Crystal & Space group & Case & Theory & Remark & Result \\
\hline
m-HfO$_2$ & - & hydrogen-carbon pair (H$_{i}$–C$_{O}$) & HSE06 & - & pairing energy (isolated defects minus complex) for C$_{O}^{+2}$ + H$_{i}^{+1}$ ⇌ (C$_{O}$–H$_{i}$)$^{+3}$ 1.06 eV; pairing energy (isolated defects minus complex) for C$_{O}^{0}$ + H$_{i}^{+1}$ ⇌ (C$_{O}$–H$_{i}$)$^{+1}$ 1.84 eV; pairing energy (isolated defects minus complex) for C$_{O}^{-2}$ + H$_{i}^{+1}$ ⇌ (C$_{O}$–H$_{i}$)$^{-1}$ 1.92 eV; pairing energy (isolated defects minus complex) for C$_{O}^{-2}$ + H$_{i}^{-1}$ ⇌ (C$_{O}$–H$_{i}$)$^{-3}$ -0.19 eV \\
α-quartz SiO$_2$ & - & nitrogen-germanium pair (N$_{O}$–Ge$_{Si}$) & HSE06 & - & pairing energy (isolated defects minus complex) for Ge$_{Si}^{0}$ + N$_{O}^{0}$ ⇌ (Ge$_{Si}$–N$_{O}$)$^{0}$ 0.31 eV \\
beta-Ga$_2$O$_3$ & C2/m & zinc-nitrogen pair (Zn$_{Ga}$–N$_{O}$) & PBE0 & the host may rearrange around N_O–Zn_Ga(+4) & pairing energy (isolated defects minus complex) for N$_{O}^{+4}$ + Zn$_{Ga}^{0}$ ⇌ (N$_{O}$–Zn$_{Ga}$)$^{+4}$ 1.44 eV \\
monoclinic ZrO2 & P21/c & Cl on O's site next to Sc on Zr's site & HSE06 & - & pairing energy (isolated defects minus complex) for Cl$_{O}^{+1}$ + Sc$_{Zr}^{-1}$ ⇌ (Cl$_{O}$–Sc$_{Zr}$)$^{0}$ 0.71 eV; pairing energy (isolated defects minus complex) for Cl$_{O}^{0}$ + Sc$_{Zr}^{-1}$ ⇌ (Cl$_{O}$–Sc$_{Zr}$)$^{-1}$ 0.57 eV \\
alpha-Al$_2$O$_3$ & - & oxygen-gallium pair (O$_{i}$–Ga$_{Al}$) & PBE0 & some electrons of Ga_Al–O_i(-4) may be the host's own; Ga_Al–O_i(-4) may not be converged; some electrons of Ga_Al(-2) may be the host's own & pairing energy (isolated defects minus complex) for Ga$_{Al}^{-2}$ + O$_{i}^{-2}$ ⇌ (Ga$_{Al}$–O$_{i}$)$^{-4}$ 0.05 eV \\
HfZrO$_4$ & Pc & hydrogen-scandium pair (H$_{i}$–Sc$_{Hf}$), ordered mixed crystal & r²SCAN & - & pairing energy (isolated defects minus complex) for Sc$_{Hf}^{0}$ + H$_{i}^{+1}$ ⇌ (Sc$_{Hf}$–H$_{i}$)$^{+1}$ 0.21 eV; pairing energy (isolated defects minus complex) for Sc$_{Hf}^{-1}$ + H$_{i}^{+1}$ ⇌ (Sc$_{Hf}$–H$_{i}$)$^{0}$ 0.40 eV; pairing energy (isolated defects minus complex) for Sc$_{Hf}^{-1}$ + H$_{i}^{-1}$ ⇌ (Sc$_{Hf}$–H$_{i}$)$^{-2}$ 0.00 eV \\
4H-SiC & P6$_3$mc & hydrogen-phosphorus pair (H$_{i}$–P$_{C}$) & r²SCAN & - & pairing energy (isolated defects minus complex) for P$_{C}^{+1}$ + H$_{i}^{+1}$ ⇌ (P$_{C}$–H$_{i}$)$^{+2}$ -0.32 eV; pairing energy (isolated defects minus complex) for P$_{C}^{+1}$ + H$_{i}^{-1}$ ⇌ (P$_{C}$–H$_{i}$)$^{0}$ 0.91 eV \\